Computed values

At the SCAN+rVV10 level, Mo2CoNi3Si6 in Pm, no. 6 shows an average DOS within approximately ±0.4 eV of the Fermi level of 0.483 states/eV per atom.

According to GGA-PBEsol, a film with its surfaces parallel to the (100) planes of TiPt5 (film thickness ~10 Å) has a calculated band-gap energy of 0.0 eV.

According to PET-OMAD-S+D3(BJ) (machine-learned potential), the neutral Vac(Te) defect (site 1 of 12) in BiInSb6Te12 in P1, no. 1 (40-atom supercell, elemental reference states) has a formation enthalpy of 1.5 eV.

According to r2SCAN+rVV10, a neutral Ba-on-V antisite (6-fold site) in Ba2V5O9 in P4/mmm (32-atom cell, from the pure elements) has a formation enthalpy of 7.2 eV.

According to r²SCAN, Fe2Rh6B in Fm-3m, no. 225 has an average DOS within approximately ±0.4 eV of the Fermi level of 0.663 states/eV per atom, a near-EF spin polarization of 16.40 % and a largest single-site spin moment (m_max) of 3.575 μB.

According to r²SCAN, CsVS2 in C2/c, no. 15 has a cell length a of 7.476 Å, a lattice parameter b of 12.55 Å, a lattice parameter c of 5.566 Å, a density ρ of 3.385 g/cc, a mean nearest-neighbor separation of 2.583 Å and a lattice parameter β (conventional cell) of 111.3 deg.

According to PBEsol+DMFT, Co3Pd2 in P63/mmc, no. 194 has a largest local d moment surviving at long times in the paramagnet of 1.685 μB and a largest instantaneous d-electron local moment of 1.916 μB.

According to HSE, the (11-20) surface plane of SrZnGa in P63/mmc, no. 194 (t_film = 6.8 Å) has a vacuum work function of 3.2 eV.

According to HISS, the (11-20) surface plane of Co3NiCu2 in P-6m2, no. 187 (t_film = 3.7 Å) (remark: doubtful: the run may have ended in a false, metastable or unconverged electronic or spin state) has a largest single-site spin moment (m_max) of 2.387 μB.

At the MACE-MPA-0 (machine-learned potential) level, the Ca(In) defect in L12 Pt3In (substitution level 1/8) shows a substitution energy of -0.7 eV.

At the r2SCAN+rVV10 level, ZrTi2N4 in Cmcm shows an average DOS within approximately ±0.4 eV of the Fermi level of 0.075 states/eV per atom.

According to r²SCAN, Pb2GeO4 in Fddd, no. 70 has a direction-averaged optical dielectric constant of 5.086 and a zero-frequency electronic refractive index (directional average) of 2.255.